DFT results

Q: What does DFT (r2SCAN) give for Pt3 S6 Sn1 Tl2 (P-3m1, no. 164)?
A: The band centre from the valence band top (filled shells, Sn 5s) is -7.32 eV, the electrons per atom (filled shells, Sn 5p) is 1.9, the electrons per atom (filled shells, S 3p) is 4.5 and the band centre from the valence band top (filled shells, S 3p) is -3.16 eV.

Q: What does DFT (r2SCAN) give for Ti5SbP2 (I4/mcm)?
A: The interband ε2 (3 eV) is 11 and the interband ε2 (5 eV) is 11.